Calculated properties

Within revPBE, an alpha-cristobalite GeO2(001) slab (P4_12_12, no. 92) (9.1 Å film) is found to have a conduction band minimum below the vacuum level of 5.47 eV.
Within HSE06 hybrid DFT, the (100) surface of KLaTiO4 (P4/nmm) (7.6 Å film) is found to have a conduction band minimum below the vacuum level of 1.03 eV.
A sheet of skippenite (Bi2Se2Te) (R-3m) (1 layer) was studied in HSE06@PBE, where its conduction band minimum below the vacuum level equals 4.55 eV.
A nanosheet of MoS4W (Cm, no. 8) (1 layer) was studied in DFT-LDA, where its conduction band minimum below the vacuum level equals 4.27 eV.
an alpha-cristobalite O2Si(001) slab (7.0 Å film) was studied in DFT (PBEsol), where its conduction band minimum below the vacuum level equals 4.47 eV. Experiment gives O2Si (amorphous) an electron affinity of 0.9 eV (300 K, approximate).
Within HSE06 hybrid DFT, a β-N4Si3(0001) slab (P6_3/m, no. 176) (7.3 Å film) is found to have a conduction band minimum below the vacuum level of 3.36 eV. In the lab, N4Si3 (amorphous) shows an electron affinity of 2.1 eV.
A nanosheet of MoS2Se2W (Cm, no. 8) (1 layer) was studied in vdW-DF, where its conduction band minimum below the vacuum level equals 4.04 eV.
Within HSE06 hybrid DFT, the (010) surface of NaAgCo2O4 (C2/m) (5.7 Å film) (remark: doubtful: the step to a band edge, which was taken from another method's bands, may not hold here) is found to have a conduction band minimum below the vacuum level of 2.68 eV.